Calculated properties

Ga3BN3P (P3m1) was studied in DFT (PBEsol), where its calculated min. direct gap equals 0.381 eV.
Within mBEEF, CaAuAlSi2 (I-4m2) is found to have a density of states N(E) averaged over approximately EF ± 0.2 eV of 0.184 states/eV per atom.